Simulation summary

transition-state theory on ωB97M-V//r2SCAN+rVV10 run on amorphous SiO2 with 4.1 OH per nm², reaction Co(CO)3(NO) → Co(CO)2(NO)* + CO at a full inhibitor layer of (dimethylamino)trimethylsilane (bound by SiMe3(NMe2) + H* → SiC3H9* + C2H7N; 2.8 per nm²), 1.45 nm² cell, gas at 10 Pa (remark: not checked against measurements; its electronic state is in doubt; one patch of a glass that a learned potential made; the slab has a lower form; with estimated vibrations) finished: log10 of the net rate per site in s⁻¹, ignoring competing reactions (150 °C) = -7.5, log10 of the net rate per site in s⁻¹, ignoring competing reactions (250 °C) = -5.9, log10 of the net rate per site in s⁻¹, ignoring competing reactions (350 °C) = -4.8
transition-state theory on HSE06-D3(BJ)//r2SCAN+rVV10 run on a-HfO₂ (6.7 OH/nm²), reaction [C4H9S]* + ZrCp(NMe2)3 → NMe2* + [C4H9S]Zr(C5H5)(NMe2)2 (ZrCp(NMe2)3 = (cyclopentadienyl)tris(dimethylamido)zirconium) at a full inhibitor layer of butanethiol (bound by BuSH + OH* → C4H9S* + H2O; 3.3 per nm²), 1.19 nm² supercell, gas pressure 10 Pa (remark: not checked against measurements; from a constrained structure, not a true saddle; one patch of a glass that a learned potential made; with estimated vibrations) finished: log10 of the net rate per site in s⁻¹, ignoring competing reactions (150 °C) = -13.0, log10 of the net rate per site in s⁻¹, ignoring competing reactions (250 °C) = -11.6, log10 of the net rate per site in s⁻¹, ignoring competing reactions (350 °C) = -10.6
transition-state theory on optB88-vdW//r2SCAN+rVV10 run on bare copper(111), reaction C4H7O2* → C3H7* + CO2 at a full inhibitor layer of butanoic acid (bound by nPrCOOH → C4H7O2* + ½ H2; 6.1 per nm²), surface cell area 1.48 nm² (remark: r2SCAN+rVV10 missed its lab check on layers' densities and losses; faster ways of decomposing weren't searched; with estimated vibrations) finished: log10 of the net rate per site in s⁻¹, ignoring competing reactions (150 °C) = -19.8, log10 of the net rate per site in s⁻¹, ignoring competing reactions (250 °C) = -13.5, log10 of the net rate per site in s⁻¹, ignoring competing reactions (350 °C) = -9.2, log10 of the net rate per site in s⁻¹, ignoring competing reactions (450 °C) = -6.1
transition-state theory on optB88-vdW//r2SCAN+rVV10 run on Ru(0001), with a full layer of H in fcc hollows, reaction Hf(MeCp)2Me(OMe) → Hf(MeCp)2(OMe)* + Me* (Hf(MeCp)2Me(OMe) = methoxo(methyl)bis(methylcyclopentadienyl)hafnium), 1.01 nm² cell, gas at 10 Pa (remark: r2SCAN+rVV10 missed its lab check on sticking probabilities; another reaction may be faster; crowded by its periodic images; from a constrained structure, not a true saddle; the product can fall back, so it assumes a further step that takes 1 s; with estimated vibrations) finished: log10 of the net rate per site in s⁻¹, ignoring competing reactions (150 °C) = -11.9, log10 of the net rate per site in s⁻¹, ignoring competing reactions (250 °C) = -12.6, log10 of the net rate per site in s⁻¹, ignoring competing reactions (350 °C) = -13.1, log10 of the net rate per site in s⁻¹, ignoring competing reactions (450 °C) = -13.5
transition-state theory on rev-vdW-DF2//r2SCAN+rVV10 run on amorphous MoO3 with 4.1 OH per nm² (a model of molybdenum's native oxide), carrying the product of Ru(PhEt)(Et-chd) → Ru(PhEt)* + Et-chd, reaction Ru(PhEt)* + H2 → RuH(PhEt·H)*, 1.46 nm² supercell, gas pressure 10 Pa (remark: not checked against measurements; a lower path may exist; a structure isn't fully relaxed; an approximate top, which may be no true saddle; includes a rearrangement of the surface; its electronic state is in doubt; one patch of a glass that a learned potential made; the precursor's own reaction is doubtful; the product can fall back, so it assumes a further step that takes 1 s; with estimated vibrations) finished: log10 of the net rate per site in s⁻¹, ignoring competing reactions (150 °C) = -12.6, log10 of the net rate per site in s⁻¹, ignoring competing reactions (250 °C) = -12.2, log10 of the net rate per site in s⁻¹, ignoring competing reactions (350 °C) = -12.0, log10 of the net rate per site in s⁻¹, ignoring competing reactions (450 °C) = -11.8
transition-state theory on r2SCAN+rVV10 run on bare tungsten(110), reaction C8H10N* + H2O → PhNMe2 + OH* at a full inhibitor layer of N,N-dimethylaniline (bound by PhNMe2 → C8H10N* + ½ H2; 2.0 per nm²), 1.48 nm² supercell, gas pressure 10 Pa (remark: this method missed its lab check on layers' densities and losses; a higher saddle may lie on the way; a lower path may exist; the loss may only thin the layer) finished: log10 of the net rate per site in s⁻¹, ignoring competing reactions (150 °C) = -14.5, log10 of the net rate per site in s⁻¹, ignoring competing reactions (250 °C) = -10.2, log10 of the net rate per site in s⁻¹, ignoring competing reactions (350 °C) = -8.0, log10 of the net rate per site in s⁻¹, ignoring competing reactions (450 °C) = -6.7
transition-state theory on rev-vdW-DF2//r2SCAN+rVV10 run on clean TiN (100) facet, reaction MoCl5 → MoCl4* + Cl* at a full inhibitor layer of butanoic acid (bound by nPrCOOH → C4H7O2* + ½ H2; 5.6 per nm²), 1.78 nm² supercell, gas pressure 10 Pa (remark: not checked against measurements; a product has no bond to the surface, and might desorb; an unconfirmed saddle; each molecule is taken to wait as the bound ion; the adsorbed precursor is ionized, so this holds only at about one per cell; the product can fall back, so it assumes a further step that takes 1 s; with estimated vibrations) finished: log10 of the net rate per site in s⁻¹, ignoring competing reactions (250 °C) = -23.1, log10 of the net rate per site in s⁻¹, ignoring competing reactions (400 °C) = -21.2, log10 of the net rate per site in s⁻¹, ignoring competing reactions (550 °C) = -20.1
transition-state theory on optB88-vdW//r2SCAN+rVV10 run on bare molybdenum(110), reaction C9H13O3Si* + H2 → SiPh(OMe)3 + H* at a full inhibitor layer of trimethoxy(phenyl)silane (bound by SiPh(OMe)3 → SiC9H13O3* + ½ H2; 1.3 per nm²), 1.54 nm² supercell, gas pressure 10 Pa (remark: r2SCAN+rVV10 missed its lab check on layers' densities and losses; a barrierless path may exist; the loss may only thin the layer) finished: log10 of the net rate per site in s⁻¹, ignoring competing reactions (150 °C) = -27.2, log10 of the net rate per site in s⁻¹, ignoring competing reactions (250 °C) = -17.6, log10 of the net rate per site in s⁻¹, ignoring competing reactions (350 °C) = -11.5, log10 of the net rate per site in s⁻¹, ignoring competing reactions (450 °C) = -8.1
transition-state theory on rev-vdW-DF2//r2SCAN+rVV10 run on amorphous WO₃ with an OH density of 4.1 nm⁻², as a model of native W oxide, reaction [C2H5O]* + MoCl5 → Cl* + [C2H5O]MoCl4 at a full inhibitor layer of ethanol (bound by EtOH + OH* → C2H5O* + H2O; 3.4 per nm²), 1.46 nm² supercell, gas pressure 10 Pa (remark: not checked against measurements; a higher saddle may lie on the way; an unconfirmed saddle; one patch of a glass that a learned potential made; with estimated vibrations) finished: log10 of the net rate per site in s⁻¹, ignoring competing reactions (250 °C) = -10.5, log10 of the net rate per site in s⁻¹, ignoring competing reactions (400 °C) = -8.2, log10 of the net rate per site in s⁻¹, ignoring competing reactions (550 °C) = -6.7
transition-state theory on r2SCAN+rVV10 run on hydroxylated m-ZrO₂(1̄11) with 4.5 bridging OH/nm², reaction Mo(cht)(CO)3 → Mo(cht)(CO)2* + CO (Mo(cht)(CO)3 = tricarbonyl(cycloheptatriene)molybdenum), 1.33 nm² supercell, gas pressure 10 Pa (remark: this method missed its lab check on sticking probabilities; a lower, reacted state exists; includes a rearrangement of the surface; the saddle may be that of another motion; with estimated vibrations) finished: log10 of the net rate per site in s⁻¹, ignoring competing reactions (150 °C) = -12.4, log10 of the net rate per site in s⁻¹, ignoring competing reactions (250 °C) = -10.4, log10 of the net rate per site in s⁻¹, ignoring competing reactions (350 °C) = -9.1, log10 of the net rate per site in s⁻¹, ignoring competing reactions (450 °C) = -8.1
transition-state theory on HSE06-D3(BJ)//r2SCAN+rVV10 run on wurtzite CoO(0001) with 5.7 bridging OH per nm² (a model of cobalt's native oxide), reaction Ru(tmm)(CO)3 → C7H5O3Ru* + H* (by C-H scission, and then H2O leaves to the gas; Ru(tmm)(CO)3 = tricarbonyl(trimethylenemethane)ruthenium) at a full inhibitor layer of 3-hexyne (bound by hexyne + H* → C6H11*; 2.8 per nm²), less one molecule per cell,, 1.40 nm² cell, gas at 10 Pa (remark: not checked against measurements; from a constrained structure, not a true saddle; the highest top is that of the by-product's leaving; the true top may be higher; with estimated vibrations) finished: log10 of the net rate per site in s⁻¹, ignoring competing reactions (150 °C) = -17.8, log10 of the net rate per site in s⁻¹, ignoring competing reactions (250 °C) = -14.5, log10 of the net rate per site in s⁻¹, ignoring competing reactions (350 °C) = -12.3
transition-state theory on optB88-vdW//r2SCAN+rVV10 run on Cu2O(100) with 5.6 bridging OH per nm² (a model of copper's native oxide), carrying the product of Mo(cht)(CO)3 → Mo(cht)(CO)2* + CO, reaction Mo(cht)(CO)2* + H2 → MoH(CO)2(cht·H)*, 1.43 nm² supercell, gas pressure 10 Pa (remark: not checked against measurements; the product can fall back, so it assumes a further step that takes 1 s; the reference surface relaxed to a lower form; with estimated vibrations) finished: log10 of the net rate per site in s⁻¹, ignoring competing reactions (150 °C) = -18.0, log10 of the net rate per site in s⁻¹, ignoring competing reactions (250 °C) = -16.5, log10 of the net rate per site in s⁻¹, ignoring competing reactions (350 °C) = -15.5, log10 of the net rate per site in s⁻¹, ignoring competing reactions (450 °C) = -14.7
transition-state theory on ωB97M-V//r2SCAN+rVV10 run on hydrogen-terminated silicon (110) surface with one H atom on each topmost Si, reaction Si-H* + Hf(MeCp)2Me(OMe) → Si-Hf(MeCp)2Me* + MeOH (Hf(MeCp)2Me(OMe) = methoxo(methyl)bis(methylcyclopentadienyl)hafnium), 1.25 nm² supercell, gas pressure 10 Pa (remark: r2SCAN+rVV10 missed its lab check on sticking probabilities; a lower path may exist; the saddle may be that of another motion; with estimated vibrations) finished: log10 of the net rate per site in s⁻¹, ignoring competing reactions (150 °C) = -21.9, log10 of the net rate per site in s⁻¹, ignoring competing reactions (250 °C) = -18.2, log10 of the net rate per site in s⁻¹, ignoring competing reactions (350 °C) = -15.6, log10 of the net rate per site in s⁻¹, ignoring competing reactions (450 °C) = -13.8
transition-state theory on rev-vdW-DF2//r2SCAN+rVV10 run on a-Si₃N₄ slab terminated by NH₂ (4.3 nm⁻²) and NH (4.3 nm⁻²), reaction [C5H7O2]* + Ru(PhEt)(Et-chd) → [C5H7O2]Ru(PhEt)* + Et-chd (Ru(PhEt)(Et-chd) = (1-ethyl-1,4-cyclohexadiene)(ethylbenzene)ruthenium) at a full inhibitor layer of acetylacetone (enol) (bound by Hacac + NH2* → C5H7O2* + NH3; 3.4 per nm²), 1.16 nm² supercell, gas pressure 10 Pa (remark: not checked against measurements; crowded by its periodic images; from a constrained structure, not a true saddle; its edge-sharing tetrahedra may be unusually reactive; one patch of a glass that a learned potential made; the products lie above the transition state; the slab has a lower form; with estimated vibrations) finished: log10 of the net rate per site in s⁻¹, ignoring competing reactions (150 °C) = -22.2, log10 of the net rate per site in s⁻¹, ignoring competing reactions (250 °C) = -17.1, log10 of the net rate per site in s⁻¹, ignoring competing reactions (350 °C) = -13.7
transition-state theory on r2SCAN+rVV10 run on disordered RuO₂ on Ru(0001) with an OH density of 3.8 nm⁻² (ruthenium native-oxide model), reaction O-[C3H9Si]* + Ru(EtCp)2 → O-Ru(EtCp)* + [C3H9Si]EtCp (Ru(EtCp)2 = bis(ethylcyclopentadienyl)ruthenium) at a full inhibitor layer of (dimethylamino)trimethylsilane (bound by SiMe3(NMe2) + H* → SiC3H9* + C2H7N; 2.5 per nm²), 1.57 nm² supercell, gas pressure 10 Pa (remark: not checked against measurements; from a constrained structure, not a true saddle; one patch of a glass that a learned potential made; the final products' energy is unknown; with estimated vibrations) finished: log10 of the net rate per site in s⁻¹, ignoring competing reactions (150 °C) = -44.8, log10 of the net rate per site in s⁻¹, ignoring competing reactions (250 °C) = -36.4, log10 of the net rate per site in s⁻¹, ignoring competing reactions (350 °C) = -30.7